{"compound": "HF* on RuAl(100) (Al-terminated) with 14.9 F per nm² pre-adsorbed", "system": "1.07 nm² cell", "method": "rev-vdW-DF2", "remark": "the surface itself rearranges", "F-H bond length within the adsorbate [Å]": 0.94}